With vdW-DF-cx, we obtain for FeSn2 [Fmmm] a density of states within about 0.4 eV of the Fermi energy of 0.546 states/eV per atom and a largest local magnetic moment (spin contribution) of 1.619 μ_B. As measured, FeSn2 (C16 (CuAl2 type), I4/mcm) has an ordered moment of 1.64 μB (for Fe, 5 K).